Computed values

Calculations on AgCuSc2O4 (space group C2/m) with LDA (remark: doubtful: it includes the strain energy of another functional's geometry) yield an energy of mixing from ScCuO2 and ScAgO2 in the P63/mmc structure of 13.65 meV/atom.